Simulation summary

When B on N's site in h-BN (P63/mmc) (net spin 1 μB at charge +1 and 0 μB at charge 0) is calculated with r2SCAN (remark: one vibration describes it poorly; from an extrapolated curve; such values missed their lab check), the Huang Rhys factor (charge +1, from the geometry of charge 0) is 21.
We ran DD-r2SCAN on Ag at the Si position (Ag_Si) in quartz (silicon dioxide) (P3_221, trigonal) (total magnetic moment 1 μB for q = -2 and 0 μB for q = -3, metastable configuration at q = -3) (remark: an unsure charge correction; one vibration describes it poorly; such values missed their lab check) and found that its Huang Rhys factor (charge -2, from the geometry of charge -3) is 81, its effective phonon energy (charge -2, along the -2/-3 configuration coordinate) is 23 meV, its Huang Rhys factor (charge -3, from the geometry of charge -2) is 41, its effective phonon energy (charge -3, along the -2/-3 configuration coordinate) is 33 meV, its emission width at 0 K (electron capture at charge -2) is 0.52 eV and its emission width at 0 K (hole capture at charge -3) is 0.52 eV.
We ran r2SCAN on the vacancy–Si complex (v_O–Si_Hf) in HZO (Pc, monoclinic) (on the O sublattice with 2 Hf and 1 Zr neighbours, average bond length 2.11 Å, total magnetization 0 μB for q = 0 and 1 μB for q = -1, in a metastable structure at q = 0) (remark: one vibration describes it poorly; from an extrapolated curve; such values missed their lab check) and found that its Huang Rhys factor (charge -1, from the geometry of charge 0) is 30.
We ran HSE06 on the vacancy–Se complex (v_As–Se_As) in ZB gallium(III) arsenide (μ_tot(q = +1) = 1 μB, μ_tot(q = 0) = 0 μB) (remark: one charge is never the lowest (negative U); one vibration describes it poorly; from an extrapolated curve; such values missed their lab check) and found that its Huang Rhys factor (charge +1, from the geometry of charge 0) is 53.
We ran DD-r2SCAN on the H–B complex (H_i–B_C) in 4H-silicon carbide (C(k) site, total magnetization 1 μ_B (q = -1) and 0 μ_B (q = -2)) (remark: one charge is never the lowest (negative U); the pair isn't bound at some charges; one vibration describes it poorly; from an extrapolated curve; such values missed their lab check) and found that its Huang Rhys factor (charge -2, from the geometry of charge -1) is 17.
We ran HSE06 on P at the O position (P_O) in monoclinic gallium(III) oxide (on the O site with 4 Ga neighbours at a mean 2.01 Å, and after taking an electron on the O site with 3 Ga neighbours at a mean 1.87 Å, net spin 0 μB at charge +7 and 1 μB at charge +6) (remark: it has rearranged away from the named sites; the same atoms are lower as another defect; one charge is never the lowest (negative U); an unsure charge correction; one vibration describes it poorly; such values missed their lab check) and found that its Huang Rhys factor (charge +7, from the geometry of charge +6) is 73, its effective phonon energy (charge +7, along the +7/+6 configuration coordinate) is 32 meV and its effective phonon energy (charge +6, along the +7/+6 configuration coordinate) is 29 meV.
We ran HSE06 on the H–Zn complex (H_i–Zn_Al) in corundum (aluminum oxide) (total magnetic moment 0 μB for q = 0 and 1 μB for q = -1, metastable configuration at q = 0) (remark: one charge is never the lowest (negative U); one vibration describes it poorly; such values missed their lab check) and found that its Huang Rhys factor (charge 0, from the geometry of charge -1) is 24, its effective phonon energy (charge 0, along the 0/-1 configuration coordinate) is 185 meV and its effective phonon energy (charge -1, along the 0/-1 configuration coordinate) is 55 meV.